DFT results

| Crystal | Symmetry | Functional | Bulk modulus [GPa] |
|---|---|---|---|
| TaMoN2 | P-3m1 | PBE | 335 |